Calculated properties

1. gaseous ReI4, name: rhenium tetraiodide: r2SCAN-D4//ωB97X-D3(BJ) (remark: not checked against measurements) ionisation energy (vertical) 7.29 eV, ionization energy (adiabatic) 7.11 eV, EA (adiabatic) 3.13 eV
2. gaseous PCl2Br, name: bromodichlorophosphine: PBE0-D3(BJ)//ωB97X-D3(BJ) ionisation energy (vertical) 10.05 eV
3. gaseous GaMe2I, name: iododimethylgallium: PBE0-D3(BJ)//ωB97X-D3(BJ) ionisation energy (vertical) 8.94 eV
4. gaseous ZrS2, name: zirconium disulfide: ωB97M-V//ωB97X-D3(BJ) (remark: not checked against measurements) ionisation energy (vertical) 8.41 eV, ionization energy (adiabatic) 8.10 eV, vertical EA 2.03 eV, EA (adiabatic) 2.16 eV, anion vertical detachment energy 2.23 eV
5. gaseous Mo(NH3), name: amminemolybdenum: ωB97M-V//ωB97X-D3(BJ) (remark: not checked against measurements; a ground state's spin is unsure) ionisation energy (vertical) 5.42 eV, ionization energy (adiabatic) 5.26 eV, vertical EA 0.30 eV
6. gaseous CuCp(PMe3), name: (cyclopentadienyl)(trimethylphosphine)copper: B2GP-PLYP-D3(BJ)//ωB97X-D3(BJ) (remark: not checked against measurements) ionisation energy (vertical) 7.06 eV, ionization energy (adiabatic) 6.89 eV
7. gaseous Sn(O2CH), name: (formato)tin: B2GP-PLYP-D3(BJ)//ωB97X-D3(BJ) (remark: not checked against measurements) ionisation energy (vertical) 6.95 eV, ionization energy (adiabatic) 6.87 eV, vertical EA 0.46 eV, adiabatic electron affinity (rearranged anion) 0.95 eV, vertical detachment energy of the rearranged anion 1.46 eV
8. gaseous SiHF, name: fluorosilylene: r2SCAN-D4//ωB97X-D3(BJ) (remark: this method's mean absolute error is over its lab check's limit) ionisation energy (vertical) 9.45 eV, EA (adiabatic) 0.97 eV
9. gaseous Ni(NH3), name: amminenickel: ωB97M-V//ωB97X-D3(BJ) (remark: not checked against measurements; a ground state's spin is unsure; spin-contaminated; not a one-electron transition, so may not be a spectrum's first strong band) ionisation energy (vertical) 5.64 eV, vertical EA 0.21 eV
10. gaseous BMe(OMe), name: methoxo(methyl)boron: B2GP-PLYP-D3(BJ)//ωB97X-D3(BJ) (remark: not checked against measurements) ionisation energy (vertical) 7.34 eV, ionization energy (adiabatic) 5.65 eV, EA (adiabatic) 0.06 eV, anion vertical detachment energy 0.31 eV
11. gaseous c-C4F8O, name: octafluorotetrahydrofuran: ωB97M-V//ωB97X-D3(BJ) (remark: probably too low, as the hole spreads too widely) ionisation energy (vertical) 12.70 eV
12. gaseous AlMe2(SiH3), name: dimethyl(silyl)aluminium: CCSD(T)//ωB97X-D3(BJ) (remark: not checked against measurements) ionisation energy (vertical) 9.28 eV, ionization energy (adiabatic) 8.40 eV, EA (adiabatic) 0.48 eV, anion vertical detachment energy 1.18 eV
13. gaseous BF(OH)2, name: fluorodihydroxyborane: B2GP-PLYP-D3(BJ)//ωB97X-D3(BJ) (remark: not checked against measurements) ionisation energy (vertical) 12.84 eV, ionization energy (adiabatic) 12.24 eV
14. gaseous BCl2(OPh), name: dichloro(phenoxy)borane: B2GP-PLYP-D3(BJ)//ωB97X-D3(BJ) (remark: not checked against measurements) ionisation energy (vertical) 9.28 eV, ionization energy (adiabatic) 8.85 eV, EA (adiabatic) 0.08 eV, anion vertical detachment energy 1.62 eV
15. gaseous ClO3, name: chlorine trioxide: PBE0-D3(BJ)//ωB97X-D3(BJ) (remark: not checked against measurements) ionisation energy (vertical) 12.22 eV, ionization energy (adiabatic) 11.10 eV, vertical EA 3.22 eV, anion vertical detachment energy 4.34 eV
16. gaseous PHCl2, name: dichlorophosphine: PBE0-D3(BJ)//ωB97X-D3(BJ) ionisation energy (vertical) 10.04 eV